First-principles data

According to r²SCAN, triclinic Mg$_{3}$CdAsSe$_{2}$I [P1] has an excess enthalpy over a mechanical mixture of I$\bar{4}$ Cd$_{4}$AsSe$_{2}$I and I$\bar{4}$ Mg$_{4}$AsSe$_{2}$I of -5.222 meV per atom. At the SCAN0 level, MgCd3AsSe2I [P1] (remark: doubtful: it includes the strain energy of another functional's geometry) shows an excess enthalpy over a mechanical mixture of I$\bar{4}$ Cd$_{4}$AsSe$_{2}$I and I$\bar{4}$ Mg$_{4}$AsSe$_{2}$I of -5.084 meV per atom. According to HSE06, triclinic Mg$_{2}$Cd$_{2}$AsSe$_{2}$I [P1] has an excess enthalpy over a mechanical mixture of I$\bar{4}$ Cd$_{4}$AsSe$_{2}$I and I$\bar{4}$ Mg$_{4}$AsSe$_{2}$I of -6.309 meV per atom.